Relaxed structures from a DFT study of one impact of a neutral 25 eV Kr atom on Si(100)-(2×1), with one H on each dimer atom; incident along the normal, aimed at a point 0.1 Å from the highest Si atom, on a line that passes 0.58 Å from H 1.4 Å above the top and 0.10 Å from Si at the top

They can include metastable forms, forms that only their symmetry keeps from distorting, and reference structures, such as a clean host or a free molecule. Many lattices were held, and may come from another functional. Learned potentials proposed many of the starting structures, and made any amorphous part.

A slab after an impact (48 H and 144 Si atoms, net moment 2 μB), relaxed in r2SCAN with the first 64 atoms held:
192
Lattice="10.8715 10.8715 0 -10.8715 10.8715 0 0 0 27.1" pbc="T T F"
H 0.806 0.806 2.006
H 1.912 1.912 2.006
H -1.914 3.522 2
H 3.524 3.524 2.006
H -0.804 4.632 2
H 4.63 4.63 2.006
H -4.63 6.241 2.006
H 0.804 6.239 2
H 6.242 6.242 2.006
H -3.524 7.348 2.006
H 7.348 7.348 2.006
H 1.914 7.35 2
H -7.35 8.957 2
H -1.912 8.959 2.006
H 3.522 8.957 2
H 8.959 8.959 2.006
H -6.239 10.068 2
H -0.806 10.066 2.006
H 4.632 10.068 2
H 10.066 10.066 2.006
H -4.632 11.675 2
H 0.806 11.677 2.006
H 6.239 11.675 2
H -3.522 12.786 2
H 1.912 12.784 2.006
H 7.35 12.786 2
H -1.914 14.393 2
H 3.524 14.395 2.006
H -0.804 15.504 2
H 4.63 15.502 2.006
H 0.804 17.111 2
H 1.914 18.222 2
Si 0 0 2.928
Si -2.718 2.718 2.928
Si 2.718 2.718 2.928
Si -5.436 5.436 2.928
Si 0 5.436 2.928
Si 5.436 5.436 2.928
Si -8.154 8.154 2.928
Si -2.718 8.154 2.928
Si 2.718 8.154 2.928
Si 8.154 8.154 2.928
Si -5.436 10.872 2.928
Si 0 10.872 2.928
Si 5.436 10.872 2.928
Si -2.718 13.589 2.928
Si 2.718 13.589 2.928
Si 0 16.307 2.928
Si -1.359 1.359 4.287
Si -4.077 4.077 4.287
Si 1.359 4.077 4.287
Si -6.795 6.795 4.287
Si -1.359 6.795 4.287
Si 4.077 6.795 4.287
Si -9.513 9.513 4.287
Si -4.077 9.513 4.287
Si 1.359 9.513 4.287
Si 6.795 9.513 4.287
Si -6.795 12.231 4.287
Si -1.359 12.231 4.287
Si 4.077 12.231 4.287
Si -4.077 14.948 4.287
Si 1.359 14.948 4.287
Si -1.359 17.666 4.287
Si -2.696 5.414 5.616
Si 0.026 8.14 5.632
Si -5.588 8.284 5.564
Si -8.165 10.89 5.627
Si 2.73 10.861 5.638
Si -5.425 13.586 5.626
Si 5.441 13.577 5.635
Si -2.713 16.306 5.633
Si 0 19.03 5.63
Si 0.022 2.705 5.663
Si 2.728 5.432 5.664
Si 5.444 8.152 5.664
Si -2.706 10.869 5.669
Si 8.16 10.873 5.66
Si 0.017 13.578 5.664
Si 2.718 16.299 5.661
Si -4.634 6.433 6.53
Si -1.327 4.112 7.027
Si 1.377 6.824 7.02
Si 4.081 9.531 7.02
Si -6.838 9.584 7.032
Si -1.232 9.562 6.983
Si -9.476 12.229 7.004
Si 1.395 12.199 7.016
Si -4.064 12.259 7.001
Si 6.802 12.251 7.015
Si 4.012 14.837 6.999
Si -6.749 14.938 7.001
Si -1.348 14.97 6.996
Si -4.046 17.66 7.014
Si 1.352 17.684 6.989
Si -1.327 20.387 7.012
H -3.857 7.481 7.466
Si -2.882 6.232 8.106
Si -8.174 8.178 8.347
Si -2.707 2.758 8.369
Si 0.019 5.509 8.409
Si 2.721 8.184 8.4
Si -10.823 10.873 8.37
Si -5.401 10.897 8.363
Si 0.091 10.859 8.396
Si 5.434 10.907 8.377
Si 2.733 13.501 8.391
Si -8.074 13.556 8.355
Si -2.703 13.621 8.357
Si 5.354 16.148 8.357
Si -5.392 16.287 8.379
Si -0.003 16.34 8.361
Si -2.669 19.012 8.371
Si -2.267 8.384 8.66
Si 1.432 4.08 9.625
Si -6.754 6.811 9.598
Si 6.824 9.531 9.65
Si -1.319 12.241 9.642
Si 1.391 14.954 9.627
Si -1.305 1.407 9.666
Si 4.089 6.786 9.682
Si -4.001 9.55 9.671
Si -4.008 4.137 9.79
Si -9.487 9.518 9.785
Si -6.735 12.23 9.801
Si 4.13 12.236 9.845
Si -4.021 14.963 9.791
Si -1.323 17.685 9.808
Si 1.427 9.531 9.868
Si -1.094 6.897 10.029
Si -5.36 8.14 10.919
Si 2.772 16.315 10.922
Si 0.084 2.786 10.998
Si 2.718 5.421 11.034
Si 5.465 8.159 10.972
Si -2.655 10.904 11.004
Si 8.196 10.906 10.958
Si 0.039 13.604 10.957
Si -2.613 5.502 11.219
Si -8.108 10.854 11.163
Si -5.356 13.599 11.178
Si 5.507 13.615 11.214
Si -2.671 16.323 11.203
Si 0.039 19.046 11.203
Si 2.78 10.883 11.259
Si 0.207 8.195 11.432
Si 1.365 1.41 12.432
Si 4.109 4.134 12.447
Si -4.084 6.9 12.444
Si 6.776 6.886 12.446
Si -6.656 9.442 12.392
Si 9.486 9.625 12.444
Si -1.233 14.901 12.443
Si 4.056 15.047 12.427
Si 1.496 17.611 12.413
Si -1.088 4.179 12.473
Si 4.174 9.395 12.495
Si -1.362 9.626 12.512
Si -3.945 12.196 12.473
Si 6.959 12.216 12.464
Si 1.327 12.335 12.46
Si 1.416 6.574 12.604
Si -5.884 5.964 13.635
Si -7.583 7.665 13.622
Si -4.898 10.392 13.638
Si 2.265 14.135 13.648
Si 0.564 15.835 13.641
Si -0.437 0.539 13.663
Si -2.054 2.322 13.666
Si 5.039 5.902 13.693
Si -3.186 8.697 13.669
Si 7.71 8.677 13.663
Si 6.008 10.376 13.678
Si -0.463 11.439 13.703
Si -2.166 13.139 13.685
Si -8.103 13.603 13.716
Si 3.278 7.524 13.761
H 2.171 3.304 14.962
H -5.521 5.587 15.034
H -7.962 8.053 15.014
H -5.315 10.729 15.032
H 2.641 13.774 15.048
H 0.197 16.229 15.034
H -0.065 0.149 15.057
H -2.467 2.622 15.071
H 5.471 5.486 15.06
H -2.867 8.307 15.075
H 8.096 8.292 15.054
H 5.65 10.74 15.082
H -0.073 11.088 15.102
H -2.528 13.537 15.079
H 3.014 7.952 15.168
